DFT results

Ti<sub>2</sub>PbC MAX phase by r2SCAN + spin-orbit coupling (remark: not checked against measurements) => (ħω_p,a)² 24.7 eV², squared Drude plasma frequency (ħω_p)² along c 4.12 eV²
4H-SiC, arsenic-fluorine pair (As<sub>Si</sub>–F<sub>i</sub>), in its lowest form at each charge by hybrid DFT (HSE06) (remark: the pair may not be bound; not checked against measurements) => minimum eigenvalue of the elastic dipole tensor P(q = +2), electron chemical potential at the VBM (positive for a defect that expands the host) 11.7 eV, median eigenvalue of P<sub>ij</sub> for q = +2 and E<sub>F</sub> = E<sub>v</sub> (positive = lattice expansion) 12.0 eV, largest elastic dipole eigenvalue at charge +2, Fermi energy at the valence-band maximum (positive if the lattice expands) 28.2 eV
amorphous SiO<sub>2</sub> slab with 4.1 Si-bound CH<sub>3</sub> groups per nm² of surface, etch step (*O)2Si(CH3)2 + HF(g) → (*O)SiF(CH3)2 + *OH (HF breaking the Si-O back bond), at the Si that starts bonded to O at 1.64, O at 1.65, C at 1.84 and C at 1.85 Å, whose 1.65 Å bond breaks, 1.45 nm² cell by r2SCAN+rVV10 (remark: one patch of a glass that a learned potential made; one site of one small amorphous model; charges from the smooth valence density) => q<sub>Bader</sub>(reacting O) at the TS -1.57 e, q<sub>Bader</sub>(reacting Si) at the TS 3.01 e, q<sub>Bader</sub>(reacting F) at the TS -0.81 e, q<sub>Bader</sub>(reacting H) at the TS 0.70 e
amorphous Al<sub>2</sub>O<sub>3</sub> with 7.2 OH per 100 Å² of surface, reaction Ru(tmm)(CO)3 → Ru(tmm)(CO)2* + CO (Ru(tmm)(CO)3 = tricarbonyl(trimethylenemethane)ruthenium) at a full inhibitor layer of (dimethylamino)trimethylsilane (bound by SiMe3(NMe2) + H* → SiC3H9* + C2H7N; 2.7 per nm²), 1.11 nm² cell by rev-vdW-DF2//r2SCAN+rVV10 (remark: not checked against measurements; one patch of a glass that a learned potential made; the slab has a lower form) => energy of the separated products relative to the separated reactants 2.28 eV
O replacing one Se atom in isolated 1L puckered SnSe by r2SCAN+rVV10 + spin-orbit coupling (remark: such values missed their lab check) => (0/-2) thermodynamic transition level above the valence band edge 1.45 eV, (0/-2) thermodynamic transition level below the conduction band edge -0.15 eV, CTL (0/-2) w.r.t. vacuum -3.19 eV
the second intermediate in the aqueous oxidation of the Si-Si bond of SiHF2-SiH3 (a cluster model of silicon) by HO2⁻, 3 further explicit waters, etchant at 1 mol/L, multistep oxidation; at this point: with the bond whole by ωB97M-V/SMD//B3LYP-D4 => Si–Si(leaving group) Wiberg bond index 0.90, IAO net charge q(Si) of the central atom 1.26 e, partial charge on the leaving silicon from intrinsic atomic orbital analysis 0.45 e
reaction Al(CH3CH(CH2)CH3)(CH3CH(CH3)O)* → Al(CH3CH(CH3)O)* + CH3CH(CH2)CH3* on Al-terminated Al3Ti(110) by rev-vdW-DF2 (remark: this method puts whole depositions too far uphill) => reaction energy for separately adsorbed reactants and products 0.99 eV
Ru(CO)<sub>2</sub>(N<sub>2</sub>)(g) dissociating to Ru(CO)(N<sub>2</sub>)(g) and CO(g) by B2GP-PLYP-D3(BJ)//ωB97X-D3(BJ) (remark: not checked against measurements) => energy required to break the bond at T = 0 K 2.10 eV
initially unpassivated platinum (111) surface with hydrogen adsorbed to an areal density of 5.0 atoms/nm², 0.80 nm² cell by r2SCAN+rVV10 (remark: r2SCAN+rVV10's magnetism here may be an artefact) => broken backbonds per supercell 0.0
clean Ru(0001), reaction MoF6 → MoF5* + F* (dissociative adsorption), 1.01 nm² cell by r2SCAN+rVV10 => ZPE correction to the activation barrier, relative to the adsorbed state -0.02 eV, ZPE(TS) − ZPE(separated reactants) -0.02 eV, ZPE shift of the initial-state adsorption energy (before reaction) 0.01 eV, zero-point correction to ΔE<sub>rxn</sub>, from the separated reactants to the product -0.02 eV
BN (F-43m), titanium on the boron site (Ti<sub>B</sub>), charge +1 by DFT (r2SCAN) => mean QTAIM charge q(N) of 4 atoms 1.8 Å from the centre of the defect -1.98 e, mean QTAIM charge q(B) of 11 atoms 2.6 Å from the centre of the defect 2.20 e, Bader charge of one N atom 3.0 Å from the defect center -2.19 e
In-Ga-Zn oxide (amorphous, 4:1:1 metal atomic ratio), Ga atom (bonded to 4 O at 1.83 to 1.86 Å), defect-free, quenched sample 1 by LAK on r2SCAN geometries (remark: such values missed their lab check; a learned potential made the glass; the sign means little, as η is near 1) => nuclear quadrupole coupling constant C_Q of ⁷¹Ga -8.2 MHz